YGaWO6 [P312]
functional: HSE06
computed energy gap: 4.32 eV

Fe2Zr2Ba2As4O [I4/mmm, No. 139]
functional: r2SCAN
computed energy gap: 0.00 eV

C3O3N3Cl3 [C2, No. 5]
functional: HSE06
computed energy gap: 4.90 eV

Ba2LuNbO6 [P21/c]
functional: GW (G0W0@r2SCAN)
computed energy gap: 4.35 eV